When C substituting for O near the a-Al2O3/a-InGaZn4O7 interface (0.3 Å into the amorphous Al2O3 from interface 1) is calculated with r2SCAN meta-GGA (remark: one site in one model; includes a wider rearrangement of the stack; its depth differs with its charge; the same calculation in HSE06 missed its lab check), the transition level above valence band of amorphous InGaZn4O7 (+6/+4) is 0.94 eV. We ran HISS on Sc substituting for Hf near the a-HfO2/a-InGaZn4O7 interface (0.7 Å into the amorphous HfO2 from interface 1, at a site bonded to 5 O) (remark: one site in one model; a metastable level in HSE06; involves a charge at which the stack's own anions bond to each other; the same calculation in HSE06 missed its lab check) and found that its transition level above valence band of amorphous InGaZn4O7 (+1/0) is 2.15 eV.